Ba₂Cu₃Al (Cm) was studied in DFT (PBEsol), where its frequency of the lowest Γ-point optical mode (negative values denote imaginary frequencies) equals 55.15 1/cm.
Within HISS, RbCu2VS4 (Ama2) (+6.75% shear strain between [100] and [010]) is found to have a frequency of the lowest Γ-point optical mode (negative values denote imaginary frequencies) of 41.26 1/cm.
Within DFT (PBEsol), LaRu (Pm3̄m) is found to have a density of electronic states g(E) within roughly 0.2 eV on either side of the Fermi level of 0.760 states/eV per atom, a G_H of 21.22 GPa, a Hill-averaged Young's modulus of 59.65 GPa, an elastic stiffness coefficient c11 of 153.8 GPa, an elastic stiffness coefficient c12 of 81.38 GPa and an elastic stiffness coefficient c44 of 14.60 GPa.
Within PET-OMat-S (machine-learned potential), CaMoSe4 (I41/a) is found to have a B_0 of 32 GPa.
RbAgH2Cl4 (I222) (on the lattice of RbAgH2Br4) was studied in HSE06+BSE, where its lowest direct exciton binding energy equals 1.698 eV, its optical gap (lowest bright exciton) equals 3.623 eV and its RI at 589 nm (incl. excitons) equals 1.766.
CsInO₂ (R3̄m) was studied in r2SCAN+D4, where its mean atomic volume equals 16.9 Å³ per atom.
Within DFT (PBEsol), LaPtZn (P6̄m2) is found to have an enthalpy of formation of -0.81 eV per atom.
Pb₃ZnSe₃Te (R3m) was studied in hybrid DFT (HSE06), where its theoretical density equals 7.547 g cm⁻³, its mean NN distance equals 2.858 Å, its cell length a equals 4.240 Å, its c equals 44.58 Å and its mean Zn-site bond distance (CN = 6) equals 2.886 Å.
YFI₂ (P6₃/mmc) was studied in DFT-LDA, where its enthalpy of formation equals -2.69 eV per atom.
Within DFT (r2SCAN), Mg₃Cu₂ (P3̄m1) is found to have a ρ(300 K) of 7.5 μΩ-cm.
Nb₄Co (I4/m) was studied in hybrid DFT (HSE06), where its mean atomic volume equals 16.3 Å³ per atom.
Cs2Ag2SeTe (P-6m2) (on the lattice of Rb2Ag2SeTe) was studied in HISS, where its calculated lowest direct band-gap energy E_dir equals 1.458 eV.
Ga₃AlP₂N₂ (Pm) was studied in MACE-MPA-0 (machine-learned potential), where its B_0 equals 81 GPa.
Within DFT-LDA, TiTa₂NbC₄ (Pmm2) is found to have a density of electronic states g(E) within roughly 0.2 eV on either side of the Fermi level of 0.335 states/eV per atom.
SnTaNbS₄O₂ (Cm) was studied in DFT (r2SCAN), where its theoretical density equals 5.139 g cm⁻³, its mean NN distance equals 2.230 Å, its cell length a equals 11.52 Å, its length of lattice vector b equals 3.867 Å, its c equals 8.611 Å and its lattice parameter β (conventional cell) equals 111.3 degrees.
TaW₂MoN₄ (Amm2) was studied in DFT (PBEsol), where its frequency of the lowest Γ-point optical mode (negative values denote imaginary frequencies) equals 96.35 1/cm, its total EPC strength λ equals 1.094 and its mean free path of electrons at 300 K equals 2.877 nm.